r2SCAN meta-GGA run on La5CoSn2 (space group No. 55) finished: 5d orbital population per La atom (occupied states) = 2.1, band center ε_5d − EF of occupied La states = -1.49 eV, 4f orbital population per La atom (occupied states) = 0.2, band center ε_4f − EF of occupied La states = -1.20 eV, 3d orbital population per Co atom (occupied states) = 7.9, band center ε_3d − EF of occupied Co states = -1.78 eV
r2SCAN meta-GGA run on Ba2BiRhO6 (space group No. 225) finished: 5p orbital population per Ba atom (occupied states) = 5.9, band center ε_5p − EF of occupied Ba states = -11.85 eV, 6s orbital population per Bi atom (occupied states) = 1.6, band center ε_6s − EF of occupied Bi states = -8.27 eV, 6p orbital population per Bi atom (occupied states) = 1.2, band center ε_6p − EF of occupied Bi states = -5.02 eV
r2SCAN meta-GGA run on HfSnO4 (space group No. 65) finished: 5d orbital population per Hf atom (occupied states) = 1.6, DOS-weighted average of E − E_VBM over occupied Hf 5d states = -3.25 eV, 5s orbital population per Sn atom (occupied states) = 0.6, DOS-weighted average of E − E_VBM over occupied Sn 5s states = -6.53 eV, 5p orbital population per Sn atom (occupied states) = 0.9, DOS-weighted average of E − E_VBM over occupied Sn 5p states = -3.97 eV
r2SCAN meta-GGA run on LiAc2RuO6 (space group C2/m) finished: 6d orbital population per Ac atom (occupied states) = 1.0, DOS-weighted average of E − E_VBM over occupied Ac 6d states = -3.14 eV, 5f orbital population per Ac atom (occupied states) = 0.4, DOS-weighted average of E − E_VBM over occupied Ac 5f states = -2.73 eV, 4d orbital population per Ru atom (occupied states) = 5.5, DOS-weighted average of E − E_VBM over occupied Ru 4d states = -4.20 eV
r2SCAN+rVV10 run on Y5HfSb6 (space group No. 12) finished: 4d orbital population per Y atom (occupied states) = 2.0, 5d orbital population per Hf atom (occupied states) = 2.8, band center ε_5d − EF of occupied Hf states = -2.96 eV, 5s orbital population per Sb atom (occupied states) = 1.5, band center ε_5s − EF of occupied Sb states = -9.66 eV, 5p orbital population per Sb atom (occupied states) = 3.9
r2SCAN meta-GGA run on Y3GaS2 (space group No. 71) finished: 4d orbital population per Y atom (occupied states) = 2.0, 4s orbital population per Ga atom (occupied states) = 1.2, band center ε_4s − EF of occupied Ga states = -6.10 eV, 4p orbital population per Ga atom (occupied states) = 2.4, band center ε_4p − EF of occupied Ga states = -1.23 eV, 3p orbital population per S atom (occupied states) = 4.7
r2SCAN meta-GGA run on ordered Mo2Ga0.5Al0.5C (space group No. 187) finished: 4d orbital population per Mo atom (occupied states) = 5.2, band center ε_4d − EF of occupied Mo states = -3.53 eV, 4s orbital population per Ga atom (occupied states) = 1.1, band center ε_4s − EF of occupied Ga states = -6.96 eV, 4p orbital population per Ga atom (occupied states) = 2.1, band center ε_4p − EF of occupied Ga states = -3.77 eV
r2SCAN meta-GGA run on KTl2MgF5 (space group No. 71) finished: 3p orbital population per K atom (occupied states) = 6.0, DOS-weighted average of E − E_VBM over occupied K 3p states = -11.00 eV, 6s orbital population per Tl atom (occupied states) = 1.8, DOS-weighted average of E − E_VBM over occupied Tl 6s states = -2.25 eV, 6p orbital population per Tl atom (occupied states) = 0.5, DOS-weighted average of E − E_VBM over occupied Tl 6p states = -2.79 eV
r2SCAN meta-GGA run on K3GaF6 (space group R-3) finished: 3p orbital population per K atom (occupied states) = 6.0, DOS-weighted average of E − E_VBM over occupied K 3p states = -9.41 eV, 4s orbital population per Ga atom (occupied states) = 0.4, DOS-weighted average of E − E_VBM over occupied Ga 4s states = -4.15 eV, 4p orbital population per Ga atom (occupied states) = 0.6, DOS-weighted average of E − E_VBM over occupied Ga 4p states = -2.31 eV
r2SCAN meta-GGA run on Ba4SrCa (space group No. 10) finished: 5p orbital population per Ba atom (occupied states) = 6.0, band center ε_5p − EF of occupied Ba states = -14.67 eV
r2SCAN meta-GGA run on Sc3RuIn (space group No. 69) finished: 3d orbital population per Sc atom (occupied states) = 1.8, band center ε_3d − EF of occupied Sc states = -1.78 eV, 4d orbital population per Ru atom (occupied states) = 7.6, band center ε_4d − EF of occupied Ru states = -2.32 eV, 5s orbital population per In atom (occupied states) = 1.2, band center ε_5s − EF of occupied In states = -5.98 eV
r2SCAN+rVV10 run on Ba2UTiTe7 (space group No. 62) finished: 5p orbital population per Ba atom (occupied states) = 6.0, band center ε_5p − EF of occupied Ba states = -13.60 eV, 6d orbital population per U atom (occupied states) = 2.5, 5f orbital population per U atom (occupied states) = 3.0, band center ε_5f − EF of occupied U states = -0.68 eV, 3d orbital population per Ti atom (occupied states) = 2.9
r2SCAN meta-GGA run on ScZn2Al (space group P4/mmm) finished: 3d orbital population per Sc atom (occupied states) = 2.3, band center ε_3d − EF of occupied Sc states = -1.52 eV, 3d orbital population per Zn atom (occupied states) = 9.9, band center ε_3d − EF of occupied Zn states = -7.23 eV, 3p orbital population per Al atom (occupied states) = 2.9, band center ε_3p − EF of occupied Al states = -2.84 eV
r2SCAN+rVV10 run on C26H26N2O3S (space group No. 1) finished: 2p orbital population per C atom (occupied states) = 2.8, DOS-weighted average of E − E_VBM over occupied C 2p states = -5.49 eV, 1s orbital population per H atom (occupied states) = 0.7, DOS-weighted average of E − E_VBM over occupied H 1s states = -6.31 eV, 2p orbital population per O atom (occupied states) = 4.9, DOS-weighted average of E − E_VBM over occupied O 2p states = -3.52 eV
r2SCAN+rVV10 run on KLiSrI4 (space group No. 11) finished: 3p orbital population per K atom (occupied states) = 6.0, DOS-weighted average of E − E_VBM over occupied K 3p states = -13.02 eV, 5p orbital population per I atom (occupied states) = 5.7, DOS-weighted average of E − E_VBM over occupied I 5p states = -1.30 eV
r2SCAN meta-GGA run on CoNi2 (space group No. 15) finished: 3d orbital population per Co atom (occupied states) = 7.7, band center ε_3d − EF of occupied Co states = -3.05 eV, 3d orbital population per Ni atom (occupied states) = 8.8, band center ε_3d − EF of occupied Ni states = -2.42 eV